compound	case	functional	shortest Co–Co bond length [Å]	Co-Co bond length (max) [Å]	substrate–adsorbate bond distance d(Co–O) [Å]
pristine Co(0001)	surface Co atom (bonded to 9 Co, and to O of the adsorbate; 0.1 Å above the adsorbate-free surface's top heavy atom; one of 2 alike) beside intact adsorbed acetone, θ = 1.19 nm⁻²	r2SCAN+rVV10	2.42	2.56	2.02